DFT results

WC-type VN / DFT-PBEsol / enthalpy of formation -1.4 eV per atom [measured: VN (Fm-3m): formation enthalpy = -217.2 kJ/mol (298 K)]
Ni2GeSi [Pmc21] / DFT-PBE (remark: doubtful: it includes the strain energy of another functional's geometry) / enthalpy of formation -0.4 eV per atom
titanium chromium oxide TiCrO$_{4}$ [Cmmm, orthorhombic] / WC (remark: doubtful: it includes the strain energy of another functional's geometry) / enthalpy of formation -2.6 eV per atom
InGaSSe [Cm, monoclinic], 2D form, 1L / PET-OMAD-S+D3(BJ) (machine-learned potential) / enthalpy of formation -0.5 eV per atom
MoGeSi [I4mm, tetragonal] / DFT-PBEsol / enthalpy of formation -0.4 eV per atom
silver telluride AgTe$_{3}$ [Im$\bar{3}$m, cubic] / revPBE+D3(BJ) / enthalpy of formation 0.0 eV per atom
thallium magnesium chloride TlMgCl$_{3}$ [P6$_{3}$/mmc, hexagonal] / DFT-PBE (remark: doubtful: it includes the strain energy of another functional's geometry) / enthalpy of formation -1.5 eV per atom
MoSSe [P3m1] / PBE+D3(BJ) / enthalpy of formation -0.8 eV per atom